[the study of adsorption in HSE06+D4 (starting from r2SCAN's structures)] Hf4Co2In5(10-1) surface (P2/m, #10): HSE06-D4 Ead of O = -1.85 eV
[the study of adsorption in HSE06+D4 (starting from r2SCAN's structures)] WSi(110) surface (P4/nmm, #129): HSE06-D4 Ead of O = -0.866 eV
[the study of adsorption in HSE06+D4 (starting from r2SCAN's structures)] W3B(010) surface (Cmcm, #63): HSE06-D4 Ead of O = -1.81 eV
[the study of adsorption in HSE06+D4 (starting from r2SCAN's structures)] Nd2SiP(010) surface (Cmcm, #63): HSE06-D4 Ead of O = -1.14 eV, HSE06-D4 Ead of S = -2.70 eV, ΔE_O* − ΔE_S* at the HSE06-D4 level = 1.555 eV